At the HSE06 hybrid DFT level, CsGeSbTe3 in No. 11 shows a calculated E_g^dir of 1.32 eV, a calculated band gap with SOC of 0.91 eV and a calculated smallest direct gap including spin–orbit coupling (SOC) of 1.14 eV. At the r2SCAN+rVV10 level, C18H36Cl4N8O6Pt in P-1 shows a calculated E_g^dir of 2.32 eV and a calculated band gap with SOC of 2.36 eV. At the GW (G₀W₀@r2SCAN) level, barium azide (Ba(N3)2) in No. 11 shows a calculated E_g^dir of 6.90 eV, a quasi-particle pole strength at the valence band top of 0.80, a renormalisation factor Z at the conduction-band minimum of 0.83, a calculated band gap with SOC of 6.90 eV and a calculated smallest direct gap including spin–orbit coupling (SOC) of 6.90 eV. At the HSE06 hybrid DFT level, F6HKPb in No. 1 shows a calculated E_g^dir of 5.36 eV, a calculated band gap with SOC of 5.24 eV and a calculated smallest direct gap including spin–orbit coupling (SOC) of 5.37 eV.